Calculated properties

| Crystal | Symmetry | Case | Theory | Remark | Result |
|---|---|---|---|---|---|
| TaNbO5 | P2/m | +1.2% biaxial strain in the (001) plane | GLLB-SC | doubtful | hole mass (harmonic mean over directions) 5.565 m_e |
| orthorhombic Cu₂CsCl₃ | Cmcm | (001) plane strained biaxially by +4.5% | PBE | - | hole mass (harmonic mean over directions) 3.620 m_e |
| Lu2CdSe4 | Fd-3m | - | PBE | - | calculated band gap 0.63 eV |
| rhombohedral Al₃GaO₆ | R3 | - | PBEsol | - | static dielectric constant 11.3 |